Computed values

Formula, Symmetry, System, Theory, Remark, Isotropic ¹³⁹La hyperfine coupling a [MHz], Axial ¹³⁹La hyperfine coupling b (A∥ = a + 2b) [MHz]
A-lanthanum oxide, -, "complex of Zr at the La position and an O self-interstitial, charge 0, spin 1/2, about Cs symmetry, nucleus: La with 7 O at 2.37 to 2.71 Å, 2.55 Å from the atom with the most spin, mean of 2 alike", PBEsol on HSE06 geometries, this charge is never the stable one; the isotropic part lacks core polarization, -10.7, 1.08
monoclinic zirconia, -, "complex of La at the Zr position and interstitial H, charge +1, spin 1/2, about C1 symmetry, nucleus: La with 7 O at 2.29 to 2.45 Å and 1 H at 2.86 Å, part of the defect, 2.35 Å from the atom with the most spin", r2SCAN on HSE06 geometries, "a lower, rearranged state exists; the isotropic part lacks core polarization", 133, 43.6
HfZrO4 (HZO), No. 7, "complex of La at the Zr position and interstitial H, polar orthorhombic phase, Hf and Zr in alternate (001) planes, charge -1, spin 1/2, about C1 symmetry, nucleus: La with 8 O at 2.21 to 2.93 Å and 1 H at 2.94 Å, part of the defect, 4.03 Å from the atom with the most spin", HSE, hardly checked against measurements for such a metal; this charge is never the stable one; the isotropic part lacks core polarization, -1.63, 0.16
alpha-alumina, -, "complex of La at the Al position and Mg at the Al position, charge 0, spin 1/2, about C1 symmetry, nucleus: La with 10 O at 2.14 to 3.01 Å, part of the defect, 4.1 Å from the atom with the most spin", HSE, the isotropic part lacks core polarization, 62.6, 54.9